Within r²SCAN, an O atom (bonded to 2 Ga and 2 Zn; 3.10 Å from the defect) at an O vacancy holding two H (charge +2; as one H on metal and a hydroxyl; the missing O was bonded to 1 In, 1 Ga and 1 Zn; nearest metals In at 2.0 Å, Ga at 2.0 Å, Zn at 2.5 Å, Zn at 2.9 Å and Ga at 2.9 Å) in a-InGaZnO4 obtained at a quenching rate of 3 K ps⁻¹ (remark: not checked against measurements; a learned potential made the glass; without the cell's charged background, about 0.2 eV higher per unit of positive charge; with the core hole its sign may differ) is found to have a ΔEB(O 1s, initial state) with respect to the pristine-film O average of 0.06 eV and a ΔEB(O 1s, initial state) with respect to the same site in the defect-free cell of 0.02 eV.